According to r2SCAN+rVV10, Ga$_2$Mg$_2$Se$_4$S (space group P-3m1, trigonal) has a rigidity modulus of 23.1 GPa, an E of 58.4 GPa, a Poisson's ratio ν of 0.26, a density of 4.40 g/cm^3, a bulk modulus of elasticity of 38.6 GPa and a universal anisotropy index A^U of 1.2.

At the DFT-r2SCAN level, Ti2SnO6 (space group P-31m) shows a rigidity modulus of 119 GPa, an E of 303 GPa, a Poisson's ratio ν of 0.27, a density of 5.33 g/cm^3, a bulk modulus of elasticity of 219 GPa and a universal anisotropy index A^U of 0.16.